Simulation summary

r2SCAN gives TlVO2(SO4)·3H2O in P2_1 an electron density of states mass of 8.2 m_e, an effective density of conduction states at 300 K of 5.9e+20 per cm³, a distance to the next conduction band of 0.00 eV, a hole mass of 8.8 m_e, a hole density of states mass of 10 m_e and an effective density of valence states at 300 K of 8.3e+20 per cm³.

r2SCAN+U+rVV10 gives Tl3Cd2MnCl9 in P-3m1 an electron density of states mass of 0.33 m_e, an effective density of conduction states at 300 K of 4.7e+18 per cm³, a distance to the next conduction band of its spin of 1.04 eV, a hole mass of 0.78 m_e, a hole density of states mass of 1.7 m_e and an effective density of valence states at 300 K of 5.3e+19 per cm³.

r2SCAN predicts that Li6Ti2O7 in P-1 has an electron density of states mass of 5.9 m_e, an effective density of conduction states at 300 K of 3.6e+20 per cm³, a distance to the next conduction band of 0.24 eV, a hole mass of 2.3 m_e, a hole density of states mass of 5.1 m_e and an effective density of valence states at 300 K of 2.9e+20 per cm³.

r2SCAN predicts that HfZrPt2Sn2 in Pm has an electron density of states mass of 1.8 m_e, an effective density of conduction states at 300 K of 6.1e+19 per cm³, a distance to the next conduction band of 0.00 eV, a hole mass of 0.72 m_e, a hole density of states mass of 2.5 m_e and an effective density of valence states at 300 K of 9.6e+19 per cm³.

r2SCAN gives Mg3ReH7 in P6_3/mmc an electron density of states mass of 3.2 m_e, an effective density of conduction states at 300 K of 1.4e+20 per cm³, a distance to the next conduction band of 0.17 eV, a hole mass of 3.4 m_e, a hole density of states mass of 7.9 m_e and an effective density of valence states at 300 K of 5.6e+20 per cm³.

r2SCAN+rVV10 predicts that C14H12N6O6Zn in P21/c has an electron density of states mass of 7.9 m_e, an effective density of conduction states at 300 K of 5.6e+20 per cm³, a distance to the next conduction band of 0.00 eV, a hole mass of 7.0 m_e, a hole density of states mass of 10 m_e and an effective density of valence states at 300 K of 8.2e+20 per cm³.

r2SCAN+rVV10 predicts that TlAlTe2 in C2/m has an electron density of states mass of 0.38 m_e, an effective density of conduction states at 300 K of 5.8e+18 per cm³, a distance to the next conduction band of 0.78 eV, a hole mass of 0.75 m_e, a hole density of states mass of 0.89 m_e and an effective density of valence states at 300 K of 2.1e+19 per cm³.

r2SCAN+U predicts that Fe10O9F11 in Pm has an electron density of states mass of 18 m_e, an effective density of conduction states at 300 K of 1.9e+21 per cm³, a distance to the next conduction band of its spin of 0.00 eV, a distance to the conduction bottom of the other spin of 0.03 eV, a hole density of states mass of 15 m_e and an effective density of valence states at 300 K of 1.5e+21 per cm³.

r2SCAN predicts that La2PdPtO6 in C2/m has an electron density of states mass of 1.4 m_e, an effective density of conduction states at 300 K of 4.2e+19 per cm³, a distance to the next conduction band of 1.49 eV, a hole mass of 1.7 m_e, a hole density of states mass of 1.7 m_e and an effective density of valence states at 300 K of 5.5e+19 per cm³.

r2SCAN+U predicts that Sr2Cr(CO3)F5 in P2_1/c has an electron density of states mass of 14 m_e, an effective density of conduction states at 300 K of 1.3e+21 per cm³, a distance to the next conduction band of its spin of 0.00 eV, a distance to the conduction bottom of the other spin of 0.68 eV, a hole mass of 48 m_e and a hole density of states mass of 15 m_e.

r2SCAN gives Rb3TlPu2O9 in P-3m1 an electron density of states mass of 6.6 m_e, an effective density of conduction states at 300 K of 4.3e+20 per cm³, a distance to the next conduction band of its spin of 0.00 eV, a hole mass of 2.4 m_e, a hole density of states mass of 3.2 m_e and an effective density of valence states at 300 K of 1.4e+20 per cm³.

r2SCAN+rVV10 predicts that C10H4ClMnO4S in P-1 has an electron density of states mass of 9.6 m_e, an effective density of conduction states at 300 K of 7.5e+20 per cm³, a distance to the next conduction band of 0.43 eV, a hole mass of 6.2 m_e, a hole density of states mass of 9.0 m_e and an effective density of valence states at 300 K of 6.8e+20 per cm³.